PBE0-D3(BJ)/SMD//B3LYP-D4 run on peroxyacetic acid/HF oxidation of the Si-Si bond in the silicon cluster model Si(SiH3)3-SiH3, in water, +3 explicit H2O, [etchant] = 1 mol/L, preassociated, alternative to the lowest path, single-step oxidation (remark: this method missed its lab check; a structure keeps a stray imaginary mode) finished: ΔG‡ at 25 °C (maximum rise in G from the reactants or any prior minimum) = 107.3 kJ/mol
LC-ωPBE-D3(BJ)/SMD//B3LYP-D4 run on aqueous cleavage of the Si-N bond of Si(OSi(OH)3)(OH)2-NHSiH3 (a cluster model of nitride with silica on it) by HO2⁻ (keeping its O-O bond), 1 M etchant, 3 more waters treated explicitly, associative channel (remark: this method missed its lab check; ωB97M-V's Si-N barriers are far below those from measured etch rates) finished: ΔG‡ at 25 °C (maximum rise in G from the reactants or any prior minimum) = 41.2 kJ/mol, per-bond log10 TST rate (rate in s⁻¹) for 1 M etchant at T = 25 °C = 5.6